* CH3NC(CH2)NCH2* → CH3NCCH2* + CH2N* reaction on silicon-terminated MnP-type RhSi(011) (axes b < a < c): harmonic transition-state theory on rev-vdW-DF2 (remark: this method missed its lab check on barriers) 200 °C forward rate constant, log10(k/s⁻¹) 6.0, 300 °C forward rate constant, log10(k/s⁻¹) 7.5, 400 °C forward rate constant, log10(k/s⁻¹) 8.6, log10(k_rev/s⁻¹) at 300 °C, per site at unit coverages 5.8
* Mo adatom on Al-terminated A15 Mo3Al(210), most stable termination, unreconstructed: RPBE (remark: the same calculation in r2SCAN missed its lab check on pure metals' adatoms; this ideal face wouldn't be stable in equilibrium) activation energy for migration along [001] 1.26 eV, diffusion activation energy parallel to [001], including the defect formation energy, for the stoichiometric crystal at 300 °C 1.60 eV